First-principles data

- clean (110) surface of tungsten, reaction MoCl5 → MoCl4* + Cl* at a full inhibitor layer of butylsilane (bound by SiH3(nBu) → SiC4H11* + ½ H2; 4.7 per nm²), 1.48 nm² periodic slab, gas held at 10 Pa: transition-state theory on optB88-vdW//r2SCAN+rVV10 (remark: not checked against measurements; from a constrained structure, not a true saddle; other bonds change too; the adsorbed precursor is ionized, so this holds only at about one per cell; the inhibitors move aside, over an unknown barrier; the top is only an upper limit; the top may be a constrained point on the way into the layer; with estimated vibrations) log10 k_fwd (k_fwd in s⁻¹, adsorbed reactant) at 400 °C 4.1
- hydroxylated m-ZrO2(-111), bridging OH coverage 4.5 nm⁻², reaction Zr(NMe2)4 → Zr(NMe2)3* + NMe2* (Zr(NMe2)4 = tetrakis(dimethylamido)zirconium) at a full inhibitor layer of aniline (bound by aniline + OH* → C6H6N* + H2O; 2.3 per nm²), less one molecule per cell,, 1.33 nm² periodic slab, gas held at 10 Pa: transition-state theory on rev-vdW-DF2//r2SCAN+rVV10 (remark: not checked against measurements; other bonds change too; the product can fall back, so it assumes a further step that takes 1 s; with estimated vibrations) log10 of the site-normalised net rate (s⁻¹) at 150 °C, parallel reactions not considered 3.6, log10 of the site-normalised net rate (s⁻¹) at 250 °C, parallel reactions not considered -1.1, log10 of the site-normalised net rate (s⁻¹) at 350 °C, parallel reactions not considered -4.3